{"formula": "alpha-Al2O3", "sg": "R-3c", "case": "Mg on Al's site, charge 0, spin 1/2, about C1 symmetry", "xc": "DD-PBE0 on HSE06 geometries", "total spin population on the Al atoms [electrons]": -0.02, "total spin population on the Mg atoms [electrons]": 0.00, "total spin population on the O atoms [electrons]": 1.02}